According to PBEsol, Hf0.5Zr0.5O2:Eu (Pca2₁, 12.5% cation-site substitution, 3.12% of O sites vacant for charge balance) (zero pressure, single Hf14Zr14Eu4O62 SQS realization, uniform (no nucleation or domain walls) switching via Pbcm with through-plane O displacement past the cations) (remark: not checked against measurements) has a polarization reversal barrier of 160.6 meV per formula unit, a reaction energy of polarization switching, E_final − E_initial, without dopant rearrangement of 25.1 meV per formula unit and a ferroelectric polarization P_s along c, half of the total reversal 2P_s of 69.7 μC/cm². According to r2SCAN+rVV10, polar orthorhombic (Pca21) ZrO2 with N on 1.56% of the anion sites and F on 1.56% of the anion sites (Zr32O62NF simulation cell under stress-free conditions, homogeneous 180° switching with the roles of the ferroelectric and spacer layers reversed) (remark: not checked against measurements) has a polarization reversal barrier of 54.5 meV per formula unit, a reaction energy of polarization switching, E_final − E_initial, without dopant rearrangement of 25.6 meV per formula unit and a ferroelectric polarization P_s along c, half of the total reversal 2P_s of 52.6 μC/cm².